Computed values

Within r²SCAN on r²SCAN+rVV10 geometries, a surface Zn atom (bonded to 3 O, and to C of the adsorbate; 0.3 Å above the adsorbate-free surface's top heavy atom) beside the adsorbed product of the step GaMe3 → GaMe2* + Me* on bare wurtzite ZnO(10-10) (coverage 0.75 per nm²) (remark: the product may have lower forms) is found to have a Bader charge on Zn in the ground state of 1.08 e and a Q_Bader of Zn (final state, incl. core-hole charge) of 1.66 e. Zn replacing Nb (Zn_Nb) in NbB₂ (No. 191) was studied in DFT-r2SCAN, where its net Bader charge of zinc equals 0.99 e, its μ(Zn) equals 0 μ_B, its relaxation volume equals -0.8 Å³, its shortest Zn-B interatomic distance equals 2.43 angstrom and its shortest Zn-Nb interatomic distance equals 3.09 angstrom. Within r²SCAN on r²SCAN+rVV10 geometries, a Zn atom (in C2H5Zn; bonded to C, and to 3 O of the surface) of the adsorbed product of the step O-H* + ZnEt2 → O-ZnEt* + C2H6 on hydroxylated monoclinic ZrO2(-111), with 2.3 terminal OH, 2.3 bridging OH and 2.3 H2O per nm² (coverage 0.75 per nm²) (remark: the product may have lower forms) is found to have a Bader charge on Zn in the ground state of 1.06 e, a Q_Bader of Zn (final state, incl. core-hole charge) of 1.64 e and a change in adsorbate Bader electron population from the ground state to the core-hole state (overestimates electron transfer) of 0.25. an added Zn atom in a-Ta₅₀C₂₅N₂₅ (relaxed from the largest voids, mean over sites) was studied in DFT-r2SCAN (remark: a learned potential made the glass), where its Zn Bader charge in the transition state for the lowest-barrier migration hop equals 0.18 e, its QTAIM atomic volume of Zn at the saddle point of the hop with the smallest migration barrier equals 13.3 Å³, its magnetic moment of Zn at the saddle point of the lowest-barrier hop equals 0 μ_B and its d_min(Zn–X), X = any atom, at the lowest-energy-barrier saddle point equals 2.04 angstrom.